Calculated properties

When H in Rh with 2500 ppm of Ir impurities at 150 °C is calculated with VASP (PBEsol), the hopping barrier is 0.554 eV, the binding energy of the trap is -0.00733 eV, the log10(D_app [m²/s]) is -12.91 and the common logarithm of the permeability in mol/(m s √Pa) is -14.24.